Simulation summary

Ga$_{4}$AlAsP$_{4}$ (space group No. 160); r²SCAN; average volume per atom 21 Å³ per atom
TiAuZn$_{2}$ (space group No. 123); DFT-LDA; average volume per atom 15 Å³ per atom
Pt2Rh (space group I4/mmm); GGA-PBEsol; average volume per atom 15 Å³ per atom
ZrNbCGa (space group No. 164); r²SCAN; average volume per atom 16 Å³ per atom
Ti$_{5}$Sn (space group No. 65); DFT-LDA; average volume per atom 17 Å³ per atom
InGa$_{3}$PSbAs$_{2}$ (space group No. 25); vdW-DF3-opt1; average volume per atom 25 Å³ per atom
RuGeSi (space group No. 189); PET-OMat-S (machine-learned potential); average volume per atom 15 Å³ per atom
Ge$_{4}$SnSSe$_{4}$ (space group No. 160); r²SCAN (remark: doubtful: it relaxed to a cell whose proportions differ from the given one's by over 8%); average volume per atom 24 Å³ per atom